Computed values

When Hf3SSe3Te2 (P3m1) is calculated with rev-vdW-DF2, the formation energy is -1.22 eV/atom. We ran r2SCAN on TiNi6Zn (P-6m2) and found that its formation energy is -0.24 eV/atom. We ran r2SCAN-L on tetrataenite (FeNi) and found that its formation energy is -0.07 eV/atom. When In2AlAs3 (P-3m1) is calculated with RPA@r2SCAN (remark: doubtful: it includes the strain energy of another functional's geometry), the formation energy is -0.15 eV/atom. When CoNiMn2 (P-6m2) is calculated with r2SCAN+rVV10 (remark: doubtful: the run may have ended in a false, metastable or unconverged electronic or spin state), the formation energy is 0.32 eV/atom. We ran r2SCAN on Mg5Se4Te (R3m) and found that its formation energy is -1.37 eV/atom. We ran r2SCAN on URhGa (P-62m) (remark: doubtful) and found that its formation energy is -0.69 eV/atom. When AgGaSO (Pc) (50% unlike-species pairs, P1 ordering) is calculated with r2SCAN, the formation energy is -0.96 eV/atom. We ran PBEsol on MgHgZn8Se6Te4 (C2) and found that its formation energy is -0.55 eV/atom. When WMoRu5Ir (C2) is calculated with HSE06 (remark: doubtful: it includes the strain energy of another functional's geometry), the formation energy is -0.18 eV/atom. We ran rSCAN on In2Al6N5As3 (P3m1) (remark: doubtful: it includes the strain energy of another functional's geometry) and found that its formation energy is -0.69 eV/atom. We ran PBEsol on Cd6BeTe7 (R3m) and found that its formation energy is -0.32 eV/atom.